Crystal	Symmetry	Theory	Average volume per atom [Å3/atom]
SrFeN2	Cmce, no. 64	DFT-r2SCAN	13.9